DFT results

Q: What does r²SCAN on HSE06 geometries give for an O–O defect pair (O_C–O_C) in diamond (carbon) (charge +1, spin 1/2, about Cs symmetry, nucleus: C with 4 C at 1.47 to 1.55 Å, 1.47 Å from the atom with the most spin, mean of 2 alike) (remark: in a test radical the isotropic part was over 25% off the all-electron value)?
A: The A_iso(¹³C) is -29.7 MHz and the ¹³C anisotropic hyperfine parameter b (A∥ = a + 2b) is 1.10 MHz.

Task: estimate the r²SCAN on HSE06 geometries result for a B–Ge defect pair (B_C–Ge_Si) in 4H-carborundum (space group P6_3mc, hexagonal) (4H polytype, charge +1, spin 1, on the hexagonal site of Si and the quasi-cubic site of C, about C1 symmetry, nucleus: C with 3 Si at 1.88 to 1.89 Å and 1 Ge at 1.96 Å, 3.18 Å from the atom with the most spin) (remark: the ground state is unsure; in a test radical the isotropic part was over 25% off the all-electron value).
Answer: A_iso(¹³C) 10.0 MHz and ¹³C anisotropic hyperfine parameter b (A∥ = a + 2b) 5.20 MHz